Simulation summary

Be1 La1 O5 Sr2 (Pnma) was studied in HSE06, where its computed band gap equals 0.98 eV.
Within r2SCAN, the Au3 Cs1 Ga2 (210) surface (Pnma) is found to have a surface energy of 0.51 J/m².
Within r2SCAN, Bi3O2S3 (C2/m) is found to have a shear modulus of 24 GPa and a Young's modulus of 64 GPa.
Within r2SCANh, orthorhombic copper zinc silicon selenide is found to have a formation energy of -0.55 eV per atom.